DFT results

Co2VAl (Fm-3m), (100) surface, ending in 2 Co over VAl and, on the other side, ending in VAl over 2 Co / DFT-r2SCAN / mean surface excess energy per unit area: 3.01 J/m² / mean direction-averaged surface stress (tensile positive): 2.8 N/m
Dy1 Pt1 Sb1 (F$\bar{4}$3m, cubic), (100) facet, outermost layer Pt, subsurface DySb and, on the other side, outermost layer DySb, subsurface Pt / DFT-r2SCAN / mean surface excess energy per unit area: 1.30 J/m² / mean direction-averaged surface stress (tensile positive): 0.1 N/m
ErPdTl (P-62m), (10-10) surface, ending in ErPdTl over Tl and, on the other side, ending in Tl over Pd / DFT-r2SCAN / mean surface excess energy per unit area: 1.21 J/m² / mean direction-averaged surface stress (tensile positive): 1.2 N/m
O6 Pt1 Sb1 Sr1 (P312, trigonal), (10$\bar{1}$1) facet, outermost layer O, subsurface O and Pt and, on the other side, outermost layer O, subsurface O and Sb / DFT-r2SCAN / mean surface excess energy per unit area: 0.93 J/m² / mean direction-averaged surface stress (tensile positive): 0.4 N/m
Mg15 Si1 (P$\bar{6}$m2, hexagonal), (10$\bar{1}$0) facet, outermost layer 4 Mg, subsurface 4 Mg and 4 Mg and, on the other side, outermost layer Mg$_3$Si, subsurface 4 Mg / DFT-r2SCAN / mean surface excess energy per unit area: 0.67 J/m² / mean direction-averaged surface stress (tensile positive): 0.8 N/m
EuSn3 (Pm-3m), (110) surface, ending in EuSn over 2 Sn and, on the other side, ending in 2 Sn over EuSn / DFT-r2SCAN / mean surface excess energy per unit area: 0.63 J/m² / mean direction-averaged surface stress (tensile positive): 0.5 N/m
Y3GaN (Pm-3m), (100) surface, ending in YGa over Y2N and, on the other side, ending in Y2N over YGa / DFT-r2SCAN / mean surface excess energy per unit area: 1.14 J/m² / mean direction-averaged surface stress (tensile positive): 1.6 N/m
Ca2 Ge3 Ir4 Mg1 (P$\bar{4}$m2, tetragonal), (101) facet, outermost layer 2 Ca, subsurface IrGe and, on the other side, outermost layer MgIr, subsurface IrGe / DFT-r2SCAN / mean surface excess energy per unit area: 1.40 J/m² / mean direction-averaged surface stress (tensile positive): 1.1 N/m
B25 Mg2 (P$\bar{4}$n2, tetragonal), (100) facet, outermost layer half a layer of B, subsurface 2 B and B and, on the other side, outermost layer half a layer of B, subsurface Mg$_2$B / DFT-r2SCAN / mean surface excess energy per unit area: 2.69 J/m² / mean direction-averaged surface stress (tensile positive): 2.9 N/m
Ge2 La1 Pd1 (Cmcm, orthorhombic), (010) facet, outermost layer Pd, subsurface 2 Ge and, on the other side, outermost layer La, subsurface Ge / DFT-r2SCAN / mean surface excess energy per unit area: 1.43 J/m² / mean direction-averaged surface stress (tensile positive): 1.5 N/m
Au2 Ga3 Mg3 Pd1 (P$\bar{6}$2m, hexagonal), (11$\bar{2}$0) facet, outermost layer half a layer of Ga, subsurface 2 Ga and, on the other side, outermost layer half a layer of Ga, subsurface 2 Mg / DFT-r2SCAN / mean surface excess energy per unit area: 1.14 J/m² / mean direction-averaged surface stress (tensile positive): 0.6 N/m
Ga1 Pd1 Pt1 Sc1 (F$\bar{4}$3m, cubic), (111) facet, outermost layer Sc, subsurface Pt and, on the other side, outermost layer Pd, subsurface Ga / DFT-r2SCAN / mean surface excess energy per unit area: 1.39 J/m² / mean direction-averaged surface stress (tensile positive): 3.0 N/m
L10 CoNi (P4/mmm), (001) surface, ending in Co over Ni and, on the other side, ending in Ni over Co / DFT-r2SCAN / mean surface excess energy per unit area: 2.66 J/m² / mean direction-averaged surface stress (tensile positive): 0.4 N/m
O7 Os1 Pr3 (Cmcm, orthorhombic), (001) facet, outermost layer Pr$_2$O$_3$, subsurface 2 O and, on the other side, outermost layer 2 O, subsurface PrOs / DFT-r2SCAN / mean surface excess energy per unit area: 1.25 J/m² / E$_{SS}$ − E$_V$ (filled surface states): 0.51 eV / mean direction-averaged surface stress (tensile positive): 0.1 N/m
LaNi3 (R-3m), (0001) surface, ending in Ni over La and, on the other side, ending in La over 3 Ni / DFT-r2SCAN / mean surface excess energy per unit area: 1.09 J/m² / mean direction-averaged surface stress (tensile positive): 3.3 N/m
Ag3 Cu1 In4 Te8 (P$\bar{4}$, tetragonal), (110) facet, outermost layer AgCuIn$_2$Te$_4$, subsurface Te and, on the other side, outermost layer Te, subsurface Ag$_2$In$_2$Te$_2$ / r²SCAN+rVV10 / mean surface excess energy per unit area: 0.40 J/m² / mean direction-averaged surface stress (tensile positive): 0.5 N/m
Pt3 Sc4 Zn1 (R$\bar{3}$m, rhombohedral), (0001) facet, outermost layer Pt, subsurface Sc and, on the other side, outermost layer Sc, subsurface Pt / DFT-r2SCAN / mean surface excess energy per unit area: 1.36 J/m² / mean direction-averaged surface stress (tensile positive): 1.4 N/m
Cu6 Mg1 O8 (Fm$\bar{3}$m, cubic), (331) facet, outermost layer 2 O, subsurface Cu$_3$MgO$_2$ and, on the other side, outermost layer O, subsurface 3 Cu / DFT-r2SCAN / mean surface excess energy per unit area: 1.01 J/m² / mean direction-averaged surface stress (tensile positive): 1.0 N/m
La16 Ni8 O33 (I$\bar{4}$, tetragonal), (103) facet, outermost layer 5 O (out of 9 O), subsurface O and O and, on the other side, outermost layer 4 O (out of 9 O), subsurface O / DFT-r2SCAN / mean surface excess energy per unit area: 1.20 J/m² / mean direction-averaged surface stress (tensile positive): 0.2 N/m
Au1 Co1 N1 Sr2 (P4/mmm, tetragonal), (001) facet, outermost layer Sr$_2$N, subsurface CoAu and, on the other side, outermost layer CoAu, subsurface Sr$_2$N / DFT-r2SCAN / mean surface excess energy per unit area: 1.11 J/m² / mean direction-averaged surface stress (tensile positive): 1.1 N/m
C8 Ta1 Ti7 (Fm$\bar{3}$m, cubic), (100) facet, outermost layer Ti$_3$TaC$_4$, subsurface Ti$_4$C$_4$ and, on the other side, outermost layer Ti$_4$C$_4$, subsurface Ti$_3$TaC$_4$ / DFT-r2SCAN / mean surface excess energy per unit area: 1.75 J/m² / mean direction-averaged surface stress (tensile positive): 3.7 N/m
As2 Ni4 Zr1 (P4$_2$/mnm, tetragonal), (110) facet, outermost layer Zr$_2$As$_2$, subsurface 2 Ni and, on the other side, outermost layer 2 Ni, subsurface Ni$_2$As / DFT-r2SCAN / mean surface excess energy per unit area: 1.63 J/m² / mean direction-averaged surface stress (tensile positive): 2.7 N/m
O1 Sc3 Zr1 (Cm, monoclinic), (110) facet, outermost layer ScZr, subsurface ScZr and O and, on the other side, outermost layer 2 Sc, subsurface O / DFT-r2SCAN / mean surface excess energy per unit area: 1.54 J/m² / mean direction-averaged surface stress (tensile positive): 0.8 N/m
Pt1 Zn5 Zr1 (P4/mmm, tetragonal), (100) facet, outermost layer ZrPtZn$_2$, subsurface 3 Zn and, on the other side, outermost layer 3 Zn, subsurface ZrPtZn$_2$ / DFT-r2SCAN / mean surface excess energy per unit area: 1.50 J/m² / mean direction-averaged surface stress (tensile positive): 0.4 N/m